DFT results

Compound	Case	Theory	Bader charge of Y (mean over 2 atoms 3.6 Å from the defect's centre) [e]	Bader charge of Y (one atom 3.8 Å from the defect's centre) [e]	Bader charge of O (one atom 3.8 Å from the defect's centre) [e]
cubic yttria	O self-interstitial, charge +2	r2SCAN	2.20	2.19	-1.46